{"compound": "SrCaNI", "space_group": "#160", "method": "RS-DDH", "calculated band-gap energy [eV]": 3.3}
{"compound": "Ba3MgZn2Cu6", "space_group": "C2/m", "method": "HSEsol", "calculated band-gap energy [eV]": 0.0}
{"compound": "MoAu5", "space_group": "#12", "method": "DFT (LDA)", "calculated band-gap energy [eV]": 0.0}
{"compound": "AuAg2In", "space_group": "#22", "method": "HISS", "remark": "doubtful: it relaxed to a cell whose proportions differ from the given one's by over 8%", "calculated band-gap energy [eV]": 0.0}